Simulation summary

| crystal | symmetry | method | energy of mixing ΔE_mix (reference states: BaPdTe and BaPdSe, both in space group P63/mmc) [meV/atom] |
|---|---|---|---|
| Ba4Pd4TeSe3 | Imm2 | GAM | 4.931 |
| Ba2Pd2TeSe | C2/m | GAM | 6.269 |